Crystal & System & Method & Remark & Shortest Sn_ads–Cu_surf bond distance [angstrom] \\
\hline
SnMe(NMe2)3 adsorbed on bare Cu(111) & coverage 0.67 per nm², intact & rev-vdW-DF2 & at best metastable, as a reacted form is lower in r2SCAN+rVV10 & 2.53 \\